First-principles data

## In4AlAs4Sb (I-4m2), neutral Al-on-As antisite (next to 4 In), 30-atom cell, from the pure elements
SevenNet-0 (machine-learned potential) results
E_f: 1.33 eV

## intermetallic Ru4Ni3, slab cut parallel to the (100) plane, t_film ≈ 8 Å, surface ∥ parent {221}_cubic
DFT (r2SCAN) results
mean density of states in a window of roughly ±0.2 eV centred on EF: 1.329 states/eV per atom

## (110)-oriented intermetallic NbAuAl surface (No. 107), t_film = 8.4 Å
DFT-PBEsol results
calculated bandgap energy: 0.00 eV

## iron platinum palladium phosphide FePt4PdP (No. 123), neutral palladium monovacancy (VPd), 28-atom cell, chemical potentials of the pure elements
DFT-PBEsol results
remark: not the ground state
E_f: 1.60 eV

## intermetallic HfZrCoNi (No. 38)
DFT-PBEsol results
calculated bandgap energy: 0.00 eV

## PtGeS2Se (No. 12)
GW (G₀W₀@r2SCAN) results
calculated maximum gap around the Fermi energy: 1.795 eV
calculated HOMO-LUMO gap: 1.795 eV

## magnesium cadmium zinc sulfide Mg3Cd3Zn2S8 (No. 81), silver-for-magnesium substitution (AgMg) (site 1 of 2), site fraction 1/6
DFT-PBEsol results
ΔE_sub: 3.45 eV

## Ge2Si9C (No. 8), gallium-for-silicon substitution (GaSi) (site 3 of 5), site fraction 1/36
hybrid DFT (HSE06) results
calculated HOMO-LUMO gap: 0.000 eV

## intermetallic MgHfPtPd (No. 216)
DFT-PBEsol results
lowest zone-center optical phonon frequency (negative if imaginary): 92.49 cm-1

## Th3P4-type Np3As4 (No. 220)
DFT (r2SCAN) results
mean density of states in a window of roughly ±0.4 eV centred on EF: 0.811 states/eV per atom
spin polarisation in the vicinity of the Fermi level: 70.21 %
largest local magnetic moment (spin contribution): 3.244 μB
experiment: ordered moment 1.74 μB (Th3P4 type, for Np)

## intermetallic TiCoAl4, slab cut parallel to the (010) plane, thickness t ≈ 10 Å (ordered-cell indices)
DFT-PBEsol results
workfunction: 4.28 eV

## (100)-oriented intermetallic ScPt2Zn surface (No. 119), t_film = 5.7 Å
SCAN+rVV10 results
remark: doubtful: it includes the strain energy of another functional's geometry
specific surface energy: 2.14 J/m²